Simulation summary

Compound	Space group	Case	Theory	Remark	Result
clean Ir(111) surface	-	Cl atom (in Cl2In; bonded to In) of reacted InCl3 (split into Cl2In (on Ir) and Cl (on Ir)), surface coverage 0.98 nm⁻²	PBEsol ΔSCF on r²SCAN+rVV10 geometries	its lab check passed, but had no case like this; other products may be lower; a charge-transfer final state, so the main line may lie higher	Cl 2p3/2 core-level binding energy (CLBE, Fermi-level reference, aligned to one measured peak) 197.90 eV
180° polarization domain wall on (31-40) in wurtzite-structure AlN	-	IDB* wall with one kink per 3.5 unit cells, moving by kink propagation, +2% biaxial strain in the basal plane	r2SCAN	not checked against measurements	domain wall energy per unit area 246.4 mJ/m²; domain-wall migration barrier per unit area 120.0 mJ/m²; polarisation difference between the two domains separated by the wall 251.0 μC/cm²
interstitial hydrogen in amorphous Ga2O3	-	average over sites	HISS + transition-state theory with r²SCAN prefactors	a learned potential made the glass; not checked against measurements; in r2SCAN it would probably ionise first at some sites	log10(k/s⁻¹) of the lowest-barrier metal-to-metal H hop at 100 °C, q = -1 0.4; log10(k/s⁻¹) of the lowest-barrier metal-to-metal H hop at 250 °C, q = -1 4.1; log10(k/s⁻¹) of the lowest-barrier metal-to-metal H hop at 400 °C, q = -1 6.1
amorphous oxide with a metal composition of In:Ga:Zn = 5:1:6	-	O vacancy holding one H (charge 0; as H on metal; the missing O was bonded to 2 In and 2 Zn; nearest metals In at 2.0 Å, Zn at 2.0 Å, In at 2.2 Å, Zn at 2.7 Å and Ga at 3.6 Å)	HSE06	not checked against measurements; a learned potential made the glass	energy relative to the average of the two neighboring charge states (positive if this form is never stable) 0.83 eV
electron-impact ion-pair formation from gas-phase Bi(OH) giving Bi⁺ + OH⁻	-	-	ωB97M-V//ωB97X-D3(BJ)	not checked against measurements; an atom's spin-orbit lowering may be too small	0 K thermochemical threshold energy 8.27 eV
the aqueous reaction HF + SiF3(SnH3) → SiF4 + SnH4	-	undissociated molecules at 1 mol/L in pure water, no explicit solvent	r²SCAN-D4/SMD//B3LYP-D4	checked against only a few measurements; the continuum hydrates HF too weakly	free-energy change ΔG from reactants to products at 25 °C -113.9 kJ/mol
clean Ru(0001) surface versus an a-SiO2 surface with 4.1 OH groups per nm²	-	initial uptake of MoCl5 after the inhibitor (dimethylamino)trimethylsilane (100 Pa; a full layer wherever it stays), precursor pressure of 10 Pa	transition-state theory on optB88-vdW//r²SCAN+rVV10 (no better than guessing on published processes)	r2SCAN+rVV10 missed its lab check on sticking probabilities; first steps on ideal surfaces, not a film's selectivity; one patch of a glass that a learned potential made; the slab has a lower form; this approach missed its lab check on selectivity; uptake on Ru(0001) may be too high	log10 of the uptake selectivity for Ru(0001) over SiO2 (ratio of rates) at 250 °C 13.7
gaseous SiF2(NCO)	-	name: difluoro(isocyanato)silicon	ωB97X-D3(BJ)	-	Si partial atomic charge (Hirshfeld) 0.53 e; charge on each fluorine atom by Hirshfeld partitioning -0.18 e; Hirshfeld charge on the isocyanato ligand -0.16 e; Hirshfeld spin on Si 0.75; Hirshfeld ρ_s per F atom 0.07; Hirshfeld spin population on the isocyanato ligand 0.12
the reaction cyclo[C(CHCH3)CCHCHCH]* → cyclo[C(CCH3)CCHCHCH]* + H* on Ni/Si-terminated NiSi(111)	-	-	harmonic transition-state theory on rev-vdW-DF2	this method missed its lab check on barriers	base-10 logarithm of the forward reaction rate constant in s⁻¹ at 200 °C 3.2; base-10 logarithm of the forward reaction rate constant in s⁻¹ at 300 °C 5.2; base-10 logarithm of the forward reaction rate constant in s⁻¹ at 400 °C 6.5; log10 of the reverse rate constant in s⁻¹ at 300 °C, per site at unit coverages 5.3
Fe + Cd system (two neutral atoms in free space)	-	spin treatment: unrestricted, state: lowest found	scalar-relativistic r²SCAN	-	net number of unpaired electrons at 0.8 Å 0.00; net number of unpaired electrons at 0.9 Å 0.00; net number of unpaired electrons at 1 Å 4; net number of unpaired electrons at 1.1 Å 4; net number of unpaired electrons at 1.2 Å 4; net number of unpaired electrons at 1.5 Å 4
gas-phase dissociative ionization e⁻ + Mg(OEt)2 → Mg(OEt) + OEt⁺ (rearranged) + 2 e⁻	-	-	B2GP-PLYP-D3(BJ)//ωB97X-D3(BJ)	not checked against measurements	0 K thermochemical threshold energy 10.30 eV
amorphous gallium zinc oxide with an atomic Ga:Zn ratio of 1:2	-	Ga atom (bonded to 4 O at 1.81 to 1.99 Å), quenched structure 2, no defects	r²SCAN with semicore states	such values missed their lab check; a learned potential made the glass	⁷¹Ga quadrupole coupling C_Q (eQV_zz/h) 29.9 MHz
I atom transfer from adsorbed SiBrI to the Si-terminated (112) surface of tetragonal WSi2, leaving SiBr*	-	-	rev-vdW-DF2	this method missed its lab check; the saddle is mainly another motion than the bond's breaking	E_TS − E_IS, with the adsorbed reactant as initial state 0.05 eV
Ni/1H-WS2 monolayer with one upper-face S monovacancy (one Ni atom, no substrate)	-	where the adatom comes to rest after approaching the upper face	r²SCAN+rVV10	this method missed its lab check	height above the mid-plane of the sheet 1.70 angstrom
clean Co(0001) surface	-	surface Co atom (bonded to 9 Co, and to 2 F of the adsorbate; 0.2 Å above the adsorbate-free surface's top heavy atom; one of 2 alike) beside the adsorbed product of the step MoF6 → MoF5* + F*, surface coverage 1.19 nm⁻²	r²SCAN ΔSCF on r²SCAN+rVV10 geometries	its lab check passed, but had no case like this; its calibration, in a metal, may not carry over; the product may have lower forms; about the mean of a spin-split line	Co 2p3/2 core-level binding energy (CLBE, Fermi-level reference, aligned to one measured peak) 778.33 eV
an O vacancy near the interface of amorphous Al2O3 on amorphous InGa3Zn2O8	-	5.0 Å into the amorphous InGa3Zn2O8 from interface 1, at a site bonded to 2 Ga + 2 Zn	HSE06	one site in one model; shallow levels aren't counted; includes a wider rearrangement of the stack; a lower structure may be missing	energetically favored charge state with the Fermi level at the top of the valence band of amorphous InGa3Zn2O8 2 e; stable charge state at the CBM of amorphous InGa3Zn2O8 0.00 e
Sc at the (11-21)[1-100] symmetric tilt grain boundary in hcp Ru	-	on Ru sites, solute coverage 4.77 atoms/nm²	r²SCAN + Landauer transport	this method missed its lab check on pure metals' clean boundaries; may not be converged	solute contribution to the specific grain boundary resistance 0.283 fΩ m²; AR 0.679 fΩ m²; average electron reflection coefficient 51.6 %; areal Landauer conductance 0.7600 ×10¹⁵ S/m²
gas-phase dissociative ionization e⁻ + Ta(NtBu)(NMe2)2 → Ta(NMe2)2⁺ + NtBu + 2 e⁻	-	-	r²SCAN-D4//ωB97X-D3(BJ)	not checked against measurements; a ground state's spin is unsure	0 K thermochemical threshold energy 11.46 eV
gaseous GeH3Br	-	name: bromogermane	PBE0-D3(BJ)//ωB97X-D3(BJ)	-	VIE 10.41 eV
OH* dissociation to H* and O* on the Co/Si-terminated CoSi(100) surface	-	-	rev-vdW-DF2	not checked against measurements	reaction energy at infinite separation of the adsorbed species 0.19 eV
amorphous indium zinc oxide with an atomic In:Zn ratio of 1:3	-	Zn atom (bonded to 4 O and 1 H; to 4 O without the defect; 1.71 Å from the defect) at interstitial H (charge -1; as H on metal; nearest metals Zn at 1.7 Å, Zn at 1.7 Å, Zn at 2.5 Å, Zn at 2.7 Å and Zn at 2.8 Å)	r2SCAN	not checked against measurements; a learned potential made the glass; usually not the lowest form at this charge; without the cell's charged background, about 0.2 eV higher per unit of positive charge; with the core hole its sign may differ	Zn 1s binding energy shift in the initial-state approximation, relative to the Zn mean in the pristine film 0.06 eV; Zn 1s binding energy shift in the initial-state approximation, relative to the same atom without the defect -0.23 eV
amorphous In-Ga-Zn oxide (In:Ga:Zn = 2:1:2)	-	O atom (bonded to 2 In and 2 Zn; 3.64 Å from the defect) at an O vacancy (charge +2; the missing O was bonded to 2 In and 1 Zn; nearest metals In at 2.1 Å, In at 2.4 Å, Zn at 2.7 Å, Ga at 3.1 Å and Zn at 3.4 Å)	LAK on r²SCAN geometries	such values missed their lab check; a learned potential made the glass; the sign means little, as η is near 1	nuclear quadrupole coupling constant C_Q of ¹⁷O 2.62 MHz
freestanding (001)-oriented Hf0.5Zr0.5O2 thin film 12 cation layers thick, cut from the ferroelectric orthorhombic Pca2_1 phase	-	polar along c, Hf and Zr ordered in alternate layers, positive face with 2 adsorbed H2O minus 1 H⁺, negative face with 2 adsorbed H2O plus 1 H⁺, all per 26 Å²	r²SCAN on r²SCAN+rVV10 geometries	not checked against measurements; sensitive to the arrangement of H	vacuum-level shift on going from the negatively to the positively polarised face 0.99 eV
the gas-phase dissociation Hf(OtBu)3 → Hf(OtBu)2 + OtBu	-	-	PBE0-D3(BJ)//ωB97X-D3(BJ)	not checked against measurements	D_0 4.97 eV
clean Mo(110) surface	-	inhibitor layer of pinacolborane (bound by HBpin → BC6H12O2* + ½ H2), 0.7 molecules per nm² in a 1.54 nm² surface cell	r²SCAN+rVV10	this form may be reached only by further steps	surface work function 3.87 eV
amorphous In2O3	-	O atom (bonded to 4 In at 2.12 to 2.34 Å), quenched structure 3, no defects	LAK on r²SCAN geometries	such values missed their lab check; a learned potential made the glass	nuclear quadrupole coupling constant C_Q of ¹⁷O 2.15 MHz
SiH2Cl2 adsorbed on bare wurtzite ZnO(10-10)	-	coverage 0.75 per nm², intact	HSE06-D3//r²SCAN+rVV10	not checked against measurements; partly dissociated, with a bond stretched by over 18%; a bond of the surface opens	E_ad (negative values indicate attraction to the surface) -2.89 eV
NbSi2 (niobium disilicide)	P6222, No. 180	point defect B_i	RPBE + defect scattering theory	not checked against measurements	direction-averaged residual resistivity per atomic percent in the dilute limit 29.5 μΩ cm per at.%
amorphous phase of InGaZnO4 (3 K/ps quench)	-	Zn atom (bonded to 4 O at 1.91 to 2.03 Å), quenched structure 4, no defects	HSE06 on r²SCAN geometries	such values missed their lab check; a learned potential made the glass	zinc-67 quadrupolar coupling C_Q -23.9 MHz
clean W(110) surface	-	C atom (in C8H10O2Ru; bonded to 2 H, C and Ru; one of 2 alike) of the adsorbed product of the step Ru(dmbd)(CO)3 → Ru(dmbd)(CO)2* + CO* (dmbd = 2,3-dimethylbutadiene), surface coverage 0.88 nm⁻²	PBEsol ΔSCF on r²SCAN+rVV10 geometries	its lab check passed, but had no case like this; the product may have lower forms	C 1s core-level binding energy (CLBE, Fermi-level reference, aligned to one measured peak) 283.46 eV
bare Pt(111)	-	reaction HfI4 → HfI3* + I*, 1.07 nm² cell	rev-vdW-DF2//r²SCAN+rVV10	not checked against measurements; its electronic state is in doubt	reaction energy with the products still adsorbed and the surface annealed, referenced to the separated reactants -3.96 eV
free-standing 2H-MoSe2 monolayer with S at the Se site	-	-	HSE06	-	favoured charge state q for E_F in the middle of the gap 0.00 e; exclusively stable charge state 0.00 e